MgHf₂Sn (#123); PET-MAD-S 1.6 (machine-learned potential); bulk modulus 91 GPa
GaAl₃N₂P₂ (#156); GGA-PBEsol; bulk modulus 114 GPa
HfTiTe4 (Imm2); GGA-PBEsol; bulk modulus 38 GPa
Y₃Ag₂In (#123); GGA-PBEsol; bulk modulus 72 GPa
Pd2Ag3 (C2/m); MACE-MPA-0 (machine-learned potential); bulk modulus 109 GPa
SrCaAlTaO₆ (#216); MACE-MPA-0 (machine-learned potential); bulk modulus 166 GPa
CoNiCuAl₂ (#156); HSE; bulk modulus 144 GPa
Sr₂Pb (#225); PET-OMAD-S (machine-learned potential); bulk modulus 20 GPa